Calculated properties

DFT (r2SCAN) predicts that Ga5P3Se2S (Pmm2, no. 25) has an electron effective mass along [100] of 0.17 mₑ, a c-axis electron effective mass of 0.27 mₑ and an electron mass parallel to the b-axis of 0.45 mₑ.
DFT (r2SCAN) gives SrIn2NpF8 (Pmmm, no. 47) an electron effective mass along [100] of 38 mₑ.
r2SCAN+rVV10 predicts that NaInAs (C2/m, no. 12) has an electron mass parallel to the b-axis of 0.12 mₑ, an electron effective mass along a direction 9° from [10−1] of 0.17 mₑ and an electron mass 23° off the ab-plane normal of 0.39 mₑ.
DFT (r2SCAN) predicts that CdPt3O6 (Cmmm) has a c-axis electron effective mass of 1.9 mₑ, an electron effective mass along [100] of 3.6 mₑ and an electron mass parallel to the b-axis of 4.1 mₑ.
r2SCAN+rVV10 gives Rb4AuHCl2 (P2/m, no. 10) an electron mass parallel to the b-axis of 0.44 mₑ, an electron eff. mass (13° off the (100) normal) of 0.57 mₑ and a m_e* at 13° from c of 0.76 mₑ.
DFT (r2SCAN) gives TlLu(SeO4)2 (P-3m1) an electron effective mass in the ab plane of 0.47 mₑ and a c-axis electron effective mass of 1.5 mₑ.
DFT (r2SCAN) predicts that InZr2(PO4)3 (R-3c, no. 167) has an electron effective mass in the ab plane of 4.4 mₑ and a c-axis electron effective mass of 3.2 mₑ.
r2SCAN+rVV10 predicts that mercury(II) sulfide (HgS) (Fddd, no. 70) has an electron mass parallel to the b-axis of 0.13 mₑ, an electron effective mass along [100] of 0.18 mₑ and a c-axis electron effective mass of 0.25 mₑ. In the lab, HgS (zinc blende, F-43m) shows an electron mass of 0.05 m_e. In the lab, HgS (β, F-43m) shows an electron mass of 0.028 m_e.